{"formula": "TlU2Se6", "sg": "Immm, #71", "xc": "DFT (r2SCAN)", "electronic DOS in a window of about ±0.2 eV centered on the Fermi energy [states/eV per atom]": 0.229, "spin polarisation of the electronic states near the Fermi level [%]": 62.42, "maximum local spin moment [μ_B]": 2.018}
{"formula": "Ba2Y2Bi2S", "sg": "I4/mmm", "case": "(100) surface, 12.9 Å film", "xc": "hybrid DFT (HSE06)", "electronic DOS in a window of about ±0.2 eV centered on the Fermi energy [states/eV per atom]": 0.702}
{"formula": "Ir2Si", "sg": "Pnma, #62", "case": "(001)-oriented surface, d_slab = 15.3 Å", "xc": "N12", "electronic DOS in a window of about ±0.2 eV centered on the Fermi energy [states/eV per atom]": 0.583}
{"formula": "AlCo3", "sg": "P-6m2, #187", "case": "(11-20)-oriented surface, d_slab = 5.1 Å", "xc": "WC", "electronic DOS in a window of about ±0.2 eV centered on the Fermi energy [states/eV per atom]": 1.067, "spin polarisation of the electronic states near the Fermi level [%]": -59.58, "maximum local spin moment [μ_B]": 1.833}
{"formula": "Zn6MnMg", "sg": "Amm2, #38", "case": "(010)-oriented surface, d_slab = 12.4 Å", "xc": "hybrid DFT (HSE06)", "electronic DOS in a window of about ±0.2 eV centered on the Fermi energy [states/eV per atom]": 0.299, "spin polarisation of the electronic states near the Fermi level [%]": -27.38, "maximum local spin moment [μ_B]": 4.014}
{"formula": "Nb2Hf2CN2", "sg": "Imm2, #44", "case": "(100)-oriented surface, d_slab = 8.8 Å", "xc": "DFT (PBEsol)", "electronic DOS in a window of about ±0.2 eV centered on the Fermi energy [states/eV per atom]": 0.475}
{"formula": "Zr6AuAg", "sg": "I4/mmm", "xc": "DFT (PBEsol)", "electronic DOS in a window of about ±0.2 eV centered on the Fermi energy [states/eV per atom]": 0.733, "Voigt–Reuss–Hill shear modulus [GPa]": 44.98, "E_VRH [GPa]": 119.4, "single-crystal elastic constant C11 [GPa]": 151.5, "single-crystal elastic constant C12 [GPa]": 88.26, "single-crystal elastic constant C13 [GPa]": 103.7}
{"formula": "ThAsS", "sg": "P4/nmm", "case": "(100) surface, 6.0 Å film", "xc": "hybrid DFT (HSE06)", "electronic DOS in a window of about ±0.2 eV centered on the Fermi energy [states/eV per atom]": 0.304}